First-principles data

Crystal & Space group & System & Method & Remark & Result \\
\hline
monoclinic SnPtS$_2$Se$_2$ & Pm & isolated sheet, 2 layers & DFT (LDA) & doubtful: the k-points may have missed a band edge, or a crossing of bands & effective mass of electrons 1.42 m₀ \\
trigonal Mg$_6$Te$_5$Se & P31m & - & DFT-PBEsol & - & m$_h$* (harmonic average over directions) 0.458 m₀; polycrystalline shear modulus in the Voigt-Reuss-Hill approximation 11.61 GPa; Hill-averaged Young's modulus 31.61 GPa; highest zone-center phonon frequency of the computed cell 279.1 cm^-1; mixing energy relative to MgTe and MgSe in the P63mc structure 5.036 meV/atom; VRH Poisson's ratio 0.362 \\